Simulation summary

compound, space group, system, functional, remark, result
ScPo, #194, -, DFT (PBEsol), -, density of states within about 0.2 eV of the Fermi level 0.932 states/eV per atom
CuSiO₃, #51, "Te dopant on a Cu site (TeCu), substitution level 1/8", OFR2, not the ground state, net spin moment of the cell 5 μB; largest spin moment on one atom 0.576 μB